Calculated properties

compound; symmetry; system; method; remark; result
C15 TaV₂; Fd3̄m; +0.8% uniaxial strain along [111]; PET-OMat-S (machine-learned potential); -; "energy relative to the unstrained structure 0.299 meV atom⁻¹; σ (uniaxial, tension positive) 0.773 GPa"
Mo1 Se4 Zr1; -; isolated sheet, +0.5% uniaxial strain in its plane, at right angles to a shortest lattice vector; PET-OMAD-S (machine-learned potential); -; "energy relative to the unstrained structure 0.165 meV atom⁻¹; in-plane uniaxial stress (+ tensile, − compressive) 0.306 N/m"
wurtzite AlAs; P63mc; -1.2% uniaxial strain along [11-20]; GFN1-xTB (tight binding); -; "energy relative to the unstrained structure 0.769 meV atom⁻¹; σ (uniaxial, tension positive) -0.977 GPa"
TiCoSi; P-62m; -3.6% biaxial strain in the (11-20) plane, other dimensions held; PET-OMat-S (machine-learned potential); -; "energy relative to the unstrained structure 47.69 meV atom⁻¹; average of the two in-plane principal stresses (tension taken as positive) -17.89 GPa"
CuPt-ordered Ga₂PAs; R3m; +2.4% uniaxial strain along [0001]; GFN1-xTB (tight binding); -; "energy relative to the unstrained structure 4.334 meV atom⁻¹; σ (uniaxial, tension positive) 2.483 GPa"
tetragonal silica; I4̄; +0.75% biaxial strain in the (110) plane; GGA-PBE; -; "energy relative to the unstrained structure 0.103 meV atom⁻¹; average of the two in-plane principal stresses (tension taken as positive) 0.451 GPa"
cubic gallium arsenide; -; -4.5% uniaxial strain along [111]; GFN1-xTB (tight binding); -; "energy relative to the unstrained structure 13.80 meV atom⁻¹; σ (uniaxial, tension positive) -4.205 GPa"
orthorhombic Hf1 Nb1 O4; Pmmn; +1% biaxial strain in the (001) plane; GGA-PBE; -; "energy relative to the unstrained structure 3.800 meV atom⁻¹; average of the two in-plane principal stresses (tension taken as positive) 5.332 GPa"
orthorhombic Pb1 Sn1 Te2; Pmma; -1% biaxial strain in the (001) plane; PET-OMat-S (machine-learned potential); -; "energy relative to the unstrained structure 1.137 meV atom⁻¹; average of the two in-plane principal stresses (tension taken as positive) -0.519 GPa"
trigonal O9 Sr3 Ti2 Zr1; P3̄m1; +2.25% shear strain between [11-20] and [0001]; GGA-PBEsol; -; "energy relative to the unstrained structure 2.315 meV atom⁻¹; shear stress component 2.625 GPa"
trigonal Ba3 N2 O12 Si6; P3̄; +1% uniaxial strain along [1-100]; GGA-PBEsol; -; "energy relative to the unstrained structure 0.455 meV atom⁻¹; σ (uniaxial, tension positive) 1.252 GPa"
Ga2 In2 S1 Se3; -; isolated sheet, +4.8% biaxial strain in its plane; r²SCAN; -; "energy relative to the unstrained structure 36.24 meV atom⁻¹; average in-plane stress (tensile positive) 3.430 N/m"
trigonal selenium; P3₁21; +3% biaxial strain in the (0001) plane, other dimensions held; LDA; -; "energy relative to the unstrained structure 5.723 meV atom⁻¹; average of the two in-plane principal stresses (tension taken as positive) 1.630 GPa"
cubic Ag2O; Pn-3m; +1.6% biaxial strain in the (001) plane, other dimensions held; GGA-PBEsol; -; "energy relative to the unstrained structure 4.193 meV atom⁻¹; average of the two in-plane principal stresses (tension taken as positive) 2.596 GPa"
cubic Ce1 Ni4 Zr1; F4̄3m; -3% biaxial strain in the (001) plane, other dimensions held; PET-OMat-S (machine-learned potential); -; "energy relative to the unstrained structure 25.81 meV atom⁻¹; average of the two in-plane principal stresses (tension taken as positive) -10.06 GPa"
cubic potassium fluoride; Fm3̄m; +2.4% biaxial strain in the (001) plane; r²SCAN+D3(BJ); -; "energy relative to the unstrained structure 4.802 meV atom⁻¹; average of the two in-plane principal stresses (tension taken as positive) 1.917 GPa"
monoclinic Ge1 O6 Si1 W1; P2; +3% uniaxial strain along [001]; GGA-PBE; -; "energy relative to the unstrained structure 1.789 meV atom⁻¹; σ (uniaxial, tension positive) 1.358 GPa"
tungsten ditelluride; -; isolated sheet, +3% biaxial strain in its plane; r²SCAN; -; "energy relative to the unstrained structure 21.87 meV atom⁻¹; average in-plane stress (tensile positive) 3.057 N/m"
trigonal zirconium molybdate; P3̄m1; +0.75% biaxial strain in the (0001) plane; PET-OMat-S+D3(BJ) (machine-learned potential); -; "energy relative to the unstrained structure 0.201 meV atom⁻¹; average of the two in-plane principal stresses (tension taken as positive) 0.560 GPa"
Sn2SSe3; P-3m1; +1% biaxial strain in the (0001) plane; PET-OMat-S+D3(BJ) (machine-learned potential); -; "energy relative to the unstrained structure 2.017 meV atom⁻¹; average of the two in-plane principal stresses (tension taken as positive) 1.250 GPa"
gamma-copper(I) bromide; -; +0.8% uniaxial strain along [110]; GFN1-xTB (tight binding); -; "energy relative to the unstrained structure 0.167 meV atom⁻¹; σ (uniaxial, tension positive) 0.279 GPa"
Hg2SeS; P-4m2; -3.6% biaxial strain in the (100) plane, other dimensions held; SevenNet-l3i5 (machine-learned potential); -; "energy relative to the unstrained structure 25.91 meV atom⁻¹; average of the two in-plane principal stresses (tension taken as positive) -4.280 GPa"
orthorhombic Ba2 S3 Zn1; Pnma; -1.5% biaxial strain in the (001) plane; PET-OMat-S (machine-learned potential); -; "energy relative to the unstrained structure 3.069 meV atom⁻¹; average of the two in-plane principal stresses (tension taken as positive) -1.221 GPa"
tetragonal Cu2 O2 Sr1; I4₁/amd; -2% biaxial strain in the (110) plane; rigid-ion Morse (force field); doubtful: it relaxed to a cell whose proportions differ from the given one's by over 8%; "energy relative to the unstrained structure 4.604 meV atom⁻¹; average of the two in-plane principal stresses (tension taken as positive) -2.721 GPa"
tetragonal vanadium monoxide; I4/mmm; +1.8% shear strain between [110] and [001]; MACE-MPA-0 (machine-learned potential); -; "energy relative to the unstrained structure 0.577 meV atom⁻¹; shear stress component 0.937 GPa"
trigonal K1 Li1 Nb2 Se4; P3̄m1; +3% uniaxial strain along [11-20], other dimensions held; GGA-PBEsol; -; "energy relative to the unstrained structure 7.127 meV atom⁻¹; σ (uniaxial, tension positive) 3.724 GPa"
Ge1 I2 La1 Y1; -; isolated sheet, -1.5% biaxial strain in its plane; MACE-MPA-0 (machine-learned potential); -; "energy relative to the unstrained structure 3.485 meV atom⁻¹; average in-plane stress (tensile positive) -1.136 N/m"
HfZrS2Se2; Cm; +2.25% uniaxial strain along [001]; PET-MAD-S 1.6+D3(BJ) (machine-learned potential); -; "energy relative to the unstrained structure 4.315 meV atom⁻¹; σ (uniaxial, tension positive) 2.585 GPa"
tetragonal O9 Pb3 Ru2 Sn1; P4/mmm; +4.5% biaxial strain in the (001) plane; PET-OMat-S (machine-learned potential); -; "energy relative to the unstrained structure 33.81 meV atom⁻¹; average of the two in-plane principal stresses (tension taken as positive) 8.184 GPa"
tetragonal Ba2 Nb1 O6 Zr1; P4/mmm; -4.5% biaxial strain in the (100) plane; SCAN; doubtful: it includes the strain energy of another functional's geometry; energy relative to the unstrained structure 94.25 meV atom⁻¹
trigonal Fe5 Mn1; P3̄m1; +0.75% biaxial strain in the (0001) plane; GGA-PBEsol; doubtful; energy relative to the unstrained structure 1.761 meV atom⁻¹
W3MoS8; Pmm2; -1.2% biaxial strain in the (010) plane; LDA; -; "energy relative to the unstrained structure 4.808 meV atom⁻¹; average of the two in-plane principal stresses (tension taken as positive) -3.887 GPa"